First-principles data

At the ωB97X-D3(BJ) level, the transition structure for the gas-phase insertion reaction between RhH(CO)4 and GeH2 to give Rh(GeH3)(CO)4 (singlet PES) shows a Rh-H distance (breaking bond) of 1.99 Å, a Rh-H Mayer bond order (breaking bond) of 0.24, a Rh-Ge distance (forming bond) of 2.83 Å, a Rh-Ge Mayer bond order (forming bond) of 0.52, a Ge-H distance (forming bond) of 1.58 Å and a Ge-H Mayer bond order (forming bond) of 0.66.

According to ωB97X-D3(BJ), the product complex of the gas-phase abstraction RhH(PF3)4 + NH2 → Rh(PF3)4 + NH3 (doublet) has a Rh-H distance (bond that the reaction breaks) of 3.19 Å, a Rh-H Mayer bond order (bond that the reaction breaks) of 0.00, a N-H distance (bond that the reaction forms) of 1.01 Å and a N-H Mayer bond order (bond that the reaction forms) of 0.98.